Calculated properties

| Formula | Symmetry | System | Method | Result |
|---|---|---|---|---|
| V5Hf | P-3m1, #164 | - | r2SCAN | density of states N(E) averaged over approximately EF ± 0.2 eV 1.512 states/eV per atom; isotropically averaged Drude plasma energy 4.017 eV; in-plane Drude plasma frequency 3.804 eV; bare c-axis plasma frequency ωp,c 4.413 eV; directionally averaged resistivity–mean free path product 8.478 10⁻¹⁶ Ω m²; ρλ perpendicular to the c-axis 9.049 10⁻¹⁶ Ω m² |
| AlCd3Ca | I4mm, #107 | at 2 GPa | PBEsol | density of states N(E) averaged over approximately EF ± 0.2 eV 0.466 states/eV per atom |
| Al3Nb | P4/mmm, #123 | - | WC | density of states N(E) averaged over approximately EF ± 0.2 eV 0.448 states/eV per atom; average Fermi velocity 5.664 10⁵ m/s |
| MgRh2Al | P4/mmm | - | mBEEF | density of states N(E) averaged over approximately EF ± 0.2 eV 0.269 states/eV per atom; average Fermi velocity 7.931 10⁵ m/s |
| HfAs2 | P4/nmm | - | LDA | density of states N(E) averaged over approximately EF ± 0.2 eV 0.306 states/eV per atom |
| NiPtCo2 | I4/mmm, #139 | -2% biaxial strain in the (100) plane | HSE06 | density of states N(E) averaged over approximately EF ± 0.2 eV 0.456 states/eV per atom; spin polarization around the Fermi energy -56.61 %; maximum local spin moment 2.300 μB; elastic strain energy 4.622 meV/atom; mean in-plane normal stress in the tension-positive convention -2.800 GPa |
| Ag4SnSb | P4mm | - | HSE06 | density of states N(E) averaged over approximately EF ± 0.2 eV 0.252 states/eV per atom |
| InSn2Au3 | P-6m2, #187 | - | HSEsol | density of states N(E) averaged over approximately EF ± 0.2 eV 0.275 states/eV per atom |
| VTa2MoC3 | R3m, #160 | - | vdW-DF-cx | density of states N(E) averaged over approximately EF ± 0.2 eV 0.472 states/eV per atom |
| NiRhZn4 | I4/mmm, #139 | - | AM05 | density of states N(E) averaged over approximately EF ± 0.2 eV 0.361 states/eV per atom |
| ordered Ti0.25Zr0.75N | Pmmm, #47 | - | HSE12s | density of states N(E) averaged over approximately EF ± 0.2 eV 0.314 states/eV per atom |
| SnAu2Sb | R-3m, #166 | -1.5% biaxial strain in the (11-20) plane | PBEsol | density of states N(E) averaged over approximately EF ± 0.2 eV 0.457 states/eV per atom; average Fermi velocity 10.42 10⁵ m/s; elastic strain energy 3.457 meV/atom; mean in-plane normal stress in the tension-positive convention -1.641 GPa |
| Ru2MoSi | P4/mmm, #123 | - | r2SCAN | density of states N(E) averaged over approximately EF ± 0.2 eV 0.542 states/eV per atom; average Fermi velocity 5.525 10⁵ m/s; VRH shear modulus G 149.7 GPa; aggregate Young's modulus Y (VRH) 384.1 GPa; elastic modulus C11 532.5 GPa; elastic modulus C12 134.1 GPa |
| SrMgAg2Zn2 | P-3m1 | - | optB88-vdW | density of states N(E) averaged over approximately EF ± 0.2 eV 0.417 states/eV per atom |
| Fe3Co4Ge | P4/mmm | at 2 GPa | PBEsol | density of states N(E) averaged over approximately EF ± 0.2 eV 0.778 states/eV per atom; spin polarization around the Fermi energy -52.75 %; maximum local spin moment 2.802 μB |
| VGe2 | I4/mmm | +1.8% shear strain between [001] and [110] | r²SCAN+D3(BJ)-ATM | density of states N(E) averaged over approximately EF ± 0.2 eV 0.402 states/eV per atom; average Fermi velocity 5.213 10⁵ m/s; elastic strain energy 2.311 meV/atom; τ 2.858 GPa |